DFT results

Task: estimate the r2SCAN meta-GGA result for the Ti(i) defect in diamond cubic Si (most stable configuration of each charge state).
Answer: relaxation volume for q = +1, EF at the VBM 8.7 Å^3, relaxation volume for q = +1, EF at the CBM 5.9 Å^3, change in formation energy per unit tensile biaxial strain in the (001) plane for charge state +1 with the Fermi level at the valence band maximum -67 meV/% and slope of defect formation energy vs. tensile strain, uniaxial stress along [110], charge +1, Fermi level at the valence band edge -31 meV/%

Q: What does r2SCAN-D4/SMD//B3LYP-D4 give for the aq. reaction producing SiH2F(OH) + GeH4 from SiH2F(GeH3) + H2O (undissociated species, c = 1 mol/L, pure H2O as implicit solvent only) (remark: checked against only a few measurements)?
A: The ΔrG(25 °C) is -101.1 kJ mol⁻¹.

Q: What does scalar-relativistic MP2 give for a pair of neutral Mg and Ar atoms in vacuum (ΔE = E_pair − ΣE_atom, lowest electronic state identified) (remark: not checked against measurements)?
A: The V(r = 0.125 Å) is 10898.6 eV, the V(r = 0.15 Å) is 7987.0 eV, the V(r = 0.2 Å) is 4641.5 eV, the V(r = 0.25 Å) is 2917.8 eV, the V(r = 0.3 Å) is 1966.2 eV and the V(r = 0.35 Å) is 1407.8 eV.

Task: estimate the r2SCAN meta-GGA result for an O atom (bonded to 2 In, 1 Ga and 1 Zn at 1.95 to 2.34 Å) in amorphous InGaZnO_x (In/Ga/Zn molar ratio 5/1/3) (melt-quench model no. 4, without defects) (remark: such values missed their lab check; a learned potential made the glass).
Answer: ¹⁷O C_Q -2.02 MHz and electric-field-gradient (EFG) asymmetry η 0.40

Task: estimate the PW6B95-D3(BJ)//ωB97X-D3(BJ) result for the gas-phase reaction HfCpCl3 + Si(OH)(NH2)3 → Hf(OSi(NH2)3)CpCl2 + HCl (second reactant: a molecular model of a silanol on nitride; surface modeled: silicon nitride) (remark: not checked against measurements; the saddle lies below the separated products; another of the model's groups binds in the highest saddle, which may lie too low).
Answer: activation enthalpy ΔH‡ at 298 K for the singlet pathway from isolated reactants -36.8 kJ mol⁻¹

Task: estimate the DFT-LDA result for a rutile TiO2 supercell (8 formula units) with 1 Te substituting for Ti (stress-free, space group C2/m, the ideal rutile cell's axes a ≤ b) (remark: the same calculation in PBEsol on the r2SCAN+rVV10 structure missed its lab check; the gap is narrow, which makes responses unsure).
Answer: optical dielectric constant along the a axis 8.48, optical dielectric constant along the b axis 8.48 and optical dielectric constant along the c axis 10.66

Task: estimate the DFT (PBEsol) result for wurtzite Al0.75Sc0.25N with Y on 8.33% of the cation sites (stress-free, one quasi-random Al32Sc12Y4N48 cell) (remark: the same calculation in r2SCAN+rVV10 missed its lab check).
Answer: ion-clamped dielectric constant perpendicular to c 5.49 and ε∞ parallel to c 5.74

Task: estimate the LAK + Boltzmann transport with a constant mean free path result for K2Hg7 (P-3m1, trigonal) (r2SCAN lattice parameters and atomic positions) (remark: not checked against measurements).
Answer: transverse Lorentz-force magnetoresistance Δρ/ρ (mean over three axes, B × MFP = 100 T nm) 2.8 %, transverse Lorentz-force magnetoresistance Δρ/ρ (mean over three axes, B × MFP = 1000 T nm) 66 %, three-axis-averaged longitudinal orbital magnetoresistance at Bλ = 100 T·nm 1.2 % and three-axis-averaged longitudinal orbital magnetoresistance at Bλ = 1000 T·nm 21 %

Task: estimate the r2SCAN+rVV10 result for pseudomorphic Ta on monolayer MoS2.
Answer: minor principal misfit strain against its own bcc (110) (+ tensile, − compressive) -3.7 %, upper principal value of the misfit strain tensor, reference own bcc (110) (tension positive) 17.9 % and pseudomorphic biaxial strain against an fcc (111) layer at unchanged atomic volume (positive if stretched) 8.1 %

Task: estimate the r2SCAN+rVV10//rev-vdW-DF2 result for the reaction Rh(acac)(CO)2(g) + 3 N2O(g) → Rh(s) + 7 CO(g) + 7/2 H2(g) + 3 N2(g) (acac: acetylacetonate) (remark: this method missed its lab check, putting depositions too far uphill).
Answer: reaction energy (electronic) 1.83 eV, Gibbs free energy of reaction at 200 °C and 1 bar partial pressure of each gas -5.94 eV, Gibbs free energy of reaction at 300 °C and 1 bar partial pressure of each gas -7.30 eV and Gibbs free energy of reaction at 400 °C and 1 bar partial pressure of each gas -8.67 eV

Q: What does r2SCAN meta-GGA give for Cu migration by the vacancy mechanism in TaN (P-6m2) (on N's site, paired with a vacancy of N)?
A: The Bader charge on Cu at the saddle point is -1.02 e, the magnetic moment of Cu at the transition state is 0.11 μ_B, the relaxation volume ΔV_rel at the transition state is 12.3 Å^3, the shortest Cu-Ta interatomic distance at the saddle point is 2.28 Å and the shortest Cu-N interatomic distance at the saddle point is 2.95 Å.

Task: estimate the PBEsol on rescaled r2SCAN geometries result for a self-supporting film (orientation (111), thickness 0.95 nm) of Ag (Fm-3m, cubic) (4 atomic layers thick, [1-21] transport direction, T = 300 K) (remark: not checked against measurements).
Answer: ballistic conductance per unit width 10.8 G₀/nm, area-normalized ballistic conductance 0.895 ×10¹⁵ S/m², ballistic G/A as a fraction of the bulk value 1.01 and conductivity ratio σ/σ_bulk assuming equal, constant relaxation times 0.984

Q: What does RPBE give for a single Ag adatom on H/Ru(0001) (θ_H = 1 ML in fcc hollows) (remark: the same calculation in r2SCAN+rVV10 missed its lab check on barriers)?
A: The activation energy for adatom hopping along the easiest direction is 0.189 eV.

Q: What does r2SCAN meta-GGA give for interstitial C at the Σ11 (113)[1-10] symmetric tilt grain boundary in fluorite CoSi2 (with 2.13 solute atoms per square nanometre)?
A: The nearest-neighbor C-Si distance (shortest) is 1.88 Å, the nearest-neighbor C-Co distance (shortest) is 2.09 Å and the additional expansion perpendicular to the boundary plane vs. the clean boundary is 0.12 Å.

Task: estimate the HSE06-D3(BJ)//r2SCAN+rVV10 result for the reaction O-H* + Mo(NMe2)4 → O-Mo(NMe2)3* + HNMe2 (Mo(NMe2)4 = tetrakis(dimethylamido)molybdenum) on amorphous SiO2 with 4.1 OH/nm² (1.45 nm² supercell) (remark: not checked against measurements; a structure isn't fully relaxed; one patch of a glass that a learned potential made; the slab has a lower form).
Answer: E(adsorbed products) − E(separated reactants) -1.68 eV and desorption energy of the gaseous by-product 0.39 eV

Q: What does B2GP-PLYP-D3(BJ)//ωB97X-D3(BJ) give for the gas-phase dissociation NH2OH → HONH + H (parent molecule: hydroxylamine) (remark: not checked against measurements)?
A: The 0 K bond dissociation energy is 3.48 eV.

Q: What does B2GP-PLYP-D3(BJ)//ωB97X-D3(BJ) give for the electron-induced loss of a singly charged chlorine cation from gas-phase CoOCl leaving neutral CoO and 2 free electrons (remark: not checked against measurements; spin-contaminated)?
A: The 0 K thermochemical limit for the reaction is 17.60 eV.

Q: What does rev-vdW-DF2 give for CH3CCH2N(CH3)CH3 adsorbed on Ni/Si-terminated NiSi(111)?
A: The minimum adsorbate–surface C–Si distance is 1.97 Å, the minimum adsorbate–surface N–Si distance is 1.99 Å, the longest carbon-carbon bond length in the adsorbate is 1.55 Å and the longest C–N bond in the adsorbed species is 1.51 Å.

Task: estimate the RPBE result for the Pt–vacancy pair moving on the Ti sublattice in rock salt TiN (Fm-3m, cubic) (path: the lowest for long-range travel) (remark: not checked against measurements).
Answer: E_mig 3.38 eV, ΔVm (> 0 if the migration barrier rises under compression) 6.8 Å^3, minimum ∂Em/∂ε_biax over orientations, (001) plane, tensile strain positive -274 meV/%, biaxial strain sensitivity of the activation energy for migration, (001) plane, tension positive, signed maximum over orientations -120 meV/%, minimum strain derivative of the migration barrier over orientations, uniaxial stress along [100] (tensile strain positive) -112 meV/% and maximum strain derivative of the migration barrier over orientations, uniaxial stress along [100] (tensile strain positive) 14 meV/%

Q: What does ωB97M-V//r2SCAN+rVV10 give for the reaction [C11H19O2]* + Ru(tmm)(CO)3 → [C11H19O2]Ru(tmm)(CO)2* + CO (Ru(tmm)(CO)3 = tricarbonyl(trimethylenemethane)ruthenium) at a full inhibitor layer of 2,2,6,6-tetramethyl-3,5-heptanedione (enol) (bound by Hthd + NH2* → C11H19O2* + NH3; 1.7 per nm²) on a-Si3N4 with an areal density of 4.3 per nm² for NH2 and 4.3 per nm² for NH (1.16 nm² supercell) (remark: not checked against measurements; an unconfirmed saddle; its edge-sharing tetrahedra may be unusually reactive; one patch of a glass that a learned potential made; the slab has a lower form)?
A: The transition-state energy relative to the separated reactants is 1.82 eV and the activation energy from the adsorbed state is 2.41 eV.

Task: estimate the ωB97M-V//ωB97X-D3(BJ) result for the gas-phase dissociation CF3CH=CF2⁺ → CF3CHCF⁺ (rearranged) + F (parent molecule: 1,1,3,3,3-pentafluoropropene) (remark: not checked against measurements).
Answer: ΔE_diss(0 K) 1.81 eV

Task: estimate the HISS result for v(Si)-C(Si) in zinc blende Si0.5Ge0.5 (F-43m, cubic) (atomically ordered alloy, net magnetization 1 μB/cell (q = -1), 0 μB/cell (q = -2)) (remark: the spin is unsure; the same atoms are lower as another defect).
Answer: mass-weighted displacement ΔQ between charge states -1 and -2 3.92 amu^½ Å and largest atomic displacement between the -1 and -2 charge states 0.31 Å

Task: estimate the r2SCAN meta-GGA result for the Pt–vacancy pair moving on the Mo sublattice in body-centered cubic Mo (path: the lowest for long-range travel).
Answer: E_mig 1.49 eV

Q: What does rev-vdW-DF2 give for outward diffusion of H at the Ru/Si-terminated CsCl-type RuSi(110) surface (hydrogen overlayer of 9.6 atoms/nm² (7 per cell), most loosely bound atom migrating from its most stable interstitial site in the top 2.15 Å to its most stable adsorption site, others left adsorbed) (remark: not checked against measurements)?
A: The Ea (overall, without ZPE) is 0.05 eV, the ΔE_ZPE (transition state minus initial state) is -0.04 eV and the preexponential factor A at 300 °C is 1e+13 s⁻¹.